Computed values

We ran GGA-PBEsol on the band of the symmetric N-H stretch of NH2 bonded to Si (one mode per cell) at the reacting site after the step N-H* + SiMe3(NMe2) → N-SiMe3* + HNMe2 on (2×1)-reconstructed Si(100) surface with each dimer capped by one NH2 and one H and all NH2 on the same side of the row (A_cell = 1.2 nm²) (remark: not checked against measurements; the product may have lower forms) and found that its IR intensity per cell from the dynamic dipole normal to the surface is 2.1 km/mol. We ran GGA-PBEsol on the band of the O-H stretch of OH bonded to Si (one mode per cell) at the reacting site after the step O-SiH2I* + H2O → O-SiH2(OH)* + HI (earlier: SiH2I2 binds at O-H and loses I as HI) on α-cristobalite SiO2(101) with 4.9 single silanols per nm² (1.6 nm² cell) (remark: not checked against measurements; the product may have lower forms) and found that its IR intensity per cell from the dynamic dipole normal to the surface is 6.9 km/mol.